Calculated properties

| Compound | Symmetry | Case | experimental value | Method | Remark | Result |
|---|---|---|---|---|---|---|
| NdOCl | No. 67 | +2% uniaxial strain along [100], other dimensions held | - | DFT-PBE | - | average distance from each atom to its closest neighbor 2.618 angstrom; shortest bond length from O to its first coordination sphere 2.349 angstrom; largest O–ligand distance in the first coordination shell 2.349 angstrom |
| RbSnBr3 | Pm-3m | at 2 GPa | - | DFT (LDA) | doubtful | Hill-averaged shear modulus GH 10.74 GPa; modulus of elasticity (Hill average) 29.18 GPa; C11 82.83 GPa; C12 10.30 GPa; C44 3.20 GPa; VRH Poisson's ratio 0.359 |
| BaCaRu2O6 | I-42m | on the lattice of SrCaRu2O6 | - | DFT-r2SCAN | - | DOS near EF (about ±0.2 eV) 0.260 states/eV per atom; spin polarization around the Fermi energy -95.41 %; maximum spin magnetic moment on a single atom 1.396 μB |
| barium bismuth niobium oxide (Ba2BiNbO6) | No. 123 | - | - | DFT-PBE | - | DOS near EF (about ±0.2 eV) 0.114 states/eV per atom |
| MgCu2-type ScAl2 | - | at 2.5 GPa | - | PET-OMAD-S (machine-learned potential) | without LO-TO splitting | top zone-centre optical mode 490 cm⁻¹ |
| Pt-Cu-Al compound PtCuAl | No. 216 | - | - | EAM (force field) | - | mean atomic volume 15 A^3/atom |
| lithium chromium fluoride (Li2CrF6) | No. 136 | +0.5% uniaxial strain along [001] | - | DFT-PBEsol | - | a-axis length 4.567 angstrom; unit cell dimension c 8.870 angstrom; ρ 3.229 g cm⁻³; average distance from each atom to its closest neighbor 1.863 angstrom; shortest bond length from Cr to its first coordination sphere 1.817 angstrom; largest Cr–ligand distance in the first coordination shell 1.838 angstrom |
| lutetium scandium selenide (Lu3Sc5Se) | No. 189 | - | - | DFT-r2SCAN | - | ρ 6.177 g cm⁻³; average distance from each atom to its closest neighbor 3.017 angstrom; a-axis length 8.455 angstrom; unit cell dimension c 3.598 angstrom; average of the 11 shortest interatomic distances from the Se site 3.113 angstrom |
| indium gallium selenide (InGaSe2) | No. 164 | +2.4% biaxial strain in the (0001) plane | - | PBE+D3(BJ) | - | mean atomic volume 28 A^3/atom |
| GeSi5N8 | No. 82 | +2% biaxial strain in the (110) plane | - | GFN1-xTB (tight binding) | - | energy difference ΔE with respect to the unstrained lattice 9.887 meV/atom; mean in-plane stress σ∥ (positive = tensile) 7.271 GPa |
| Pt-Cd-Ga-Bi compound PtCdGa4Bi4 | No. 21 | at 4.5 GPa | - | DFT-r2SCAN | - | DOS near EF (about ±0.2 eV) 0.428 states/eV per atom |
| Ti-Ta-Ru compound TiTaRu2 | No. 123 | - | - | DFT-PBE | - | mean atomic volume 15 A^3/atom |
| Mn2CoAu | P4/mmm | +1.8% shear strain between [110] and [001] | - | DFT-PBEsol | not the ground state | DOS near EF (about ±0.2 eV) 0.506 states/eV per atom; ⟨vF⟩ 4.565 10⁵ m/s; spin polarization around the Fermi energy -17.32 %; maximum spin magnetic moment on a single atom 3.370 μB; energy difference ΔE with respect to the unstrained lattice 1.516 meV/atom; shear stress τ 1.993 GPa |
| HgBe2STe2 | No. 156 | - | - | PET-OMat-S (machine-learned potential) | - | mean atomic volume 24 A^3/atom |
| RbNdTe2 | R-3m | - | - | MACE-MPA-0 (machine-learned potential) | - | formation energy from the elements -1.4 eV/atom |
| Pt-Al compound PtAl3 | No. 123 | on the lattice of CuAl3 | - | DFT-PBEsol | doubtful | ⟨vF⟩ 8.002 10⁵ m/s |
| calcium nitride (Ca2N) | No. 166 | - | a = 3.638 Å (anti-CdCl2 type) | PBE+D3(BJ) | - | a-axis length 3.562 angstrom; unit cell dimension c 18.78 angstrom; ρ 2.274 g cm⁻³; average distance from each atom to its closest neighbor 2.408 angstrom |
| scandium iron carbide (Sc3Fe5C2) | No. 127 | - | - | DFT-PBE | - | maximum spin magnetic moment on a single atom 0.580 μB |
| RbAuC2N2 | R-3 | +0.8% biaxial strain in the (0001) plane | - | DFT-PBE | - | energy difference ΔE with respect to the unstrained lattice 0.001 meV/atom; mean in-plane stress σ∥ (positive = tensile) 0.063 GPa |
| rock-salt TiC | Fm-3m | -0.75% biaxial strain in the (001) plane | - | DFT-PBE | without LO-TO splitting | top zone-centre optical mode 534 cm⁻¹ |
| hafnium tungsten oxide (HfWO5) | No. 6 | - | - | SevenNet-0 (machine-learned potential) | - | minimum optical phonon frequency ω_min at the Γ point (imaginary modes negative) -56.76 cm⁻¹ |
| rhombohedral graphite (C) | R-3m | started as R-3m (form 2) | a = 2.46, c = 10.1 Å (graphite, rhombohedral (β), hexagonal axes); C (phase not stated): density = 3.5 g/cm³ (293 K, higher of two allotrope values) | rev-vdW-DF2 | - | ρ 2.288 g cm⁻³; average distance from each atom to its closest neighbor 1.425 angstrom; a-axis length 2.468 angstrom; unit cell dimension c 9.913 angstrom; smallest separation between any carbon atom and another atom 1.425 angstrom |
| gallium aluminum antimonide (GaAl2Sb3) | No. 119 | - | - | DFT-PBE | - | K0 47 GPa |
| Ti4GeSi7 | C2 | - | - | revTPSS | doubtful: it includes the strain energy of another functional's geometry | formation energy from the elements -0.7 eV/atom |